Calculated properties

SiO2-covered Si(110), Si atom (bonded to 1 H at 1.59 Å and 3 Si at 2.34 to 2.35 Å; bonded to the added H; 6.2 Å into the Si from the interface) at interstitial H (charge +1; 7.6 Å into the Si from the interface) in a stack; HSE06 ΔSCF (remark: atoms' shifts narrowly missed their lab check; one small model of the interface; the frozen core made Si's shifts 12% too large in test molecules); Si 2p XPS chemical shift from the mean binding energy inside the defect-free silicon 1.16 eV
bare Mo(110), reaction Mo(CO)6 → Mo(CO)5* + CO* at a full inhibitor layer of butyl(dimethylamino)dimethylsilane (bound by SiMe2(nBu)(NMe2) → SiC8H20N* + ½ H2; 2.0 per nm²), less one molecule per cell,, 1.54 nm² cell, gas at 10 Pa; transition-state theory on rev-vdW-DF2//r²SCAN+rVV10 (remark: not checked against measurements; with estimated vibrations); common logarithm of the net per-site reaction rate in s⁻¹ at 150 °C, competition from other reactions ignored 4.2; common logarithm of the net per-site reaction rate in s⁻¹ at 250 °C, competition from other reactions ignored 4.2; common logarithm of the net per-site reaction rate in s⁻¹ at 350 °C, competition from other reactions ignored 4.1
H-free amorphous silicon oxycarbide with 9 at.% C (Si42C10O64 model), reaction Si-C + NH3 → Si-NH2 + H-C of one molecule with one Si-C bond, one site selected for low TS energy, d(Si–C) = 1.94 Å, attacked Si with 3 O and 1 C neighbors, leaving C with 4 Si, ∠Si–C–Si = 106°, 110°, 114° from the attacked bond; r²SCAN on r²SCAN+rVV10 geometries (remark: the same calculation in r2SCAN+rVV10 missed its lab check on reaction energies; the glass is a bond-switching model); reaction energy ΔE referenced to the isolated molecule and the bare glass, negative if favorable -0.54 eV
ordered Hf0.5Zr0.5O2 (Pc, monoclinic), H–vacancy complex (H_i–V_Zr), ordered alloy, lowest-energy configuration for each charge state; DD-r²SCAN (remark: not checked against measurements); trace of the relaxation volume tensor for q = -1, E_F at the VBM 4.5 Å3; charge-state -1 relaxation volume, Fermi level pinned to the conduction band edge 2.4 Å3; slope of defect formation energy vs. (001) biaxial tensile strain, charge state -1, Fermi level at VBM 14 meV/%; strain derivative of the defect formation energy under uniaxial tension along [100], charge state -1, Fermi level at the VBM 78 meV/%